Crystal	Space group	Case	Theory	⟨dNN⟩ [Å]	Film thickness measured between the outermost atomic centers [Å]	Separation of the closest pair of atoms [Å]
TaNbN	#129	(100) slab, 4.7 Å film	DFT-PBE	2.078	3.202	2.000
CrB-type SrSi	Cmcm	(100) surface, 4.8 Å film	DFT-PBE	2.764	3.198	2.411
Au2InGa2	P63/mmc	(0001) surface, 12.8 Å film	DFT-r2SCAN	2.627	10.79	2.548
TiAl3-type Pd3In	#139	(100) slab, 6.1 Å film	DFT-PBEsol	2.731	4.095	2.712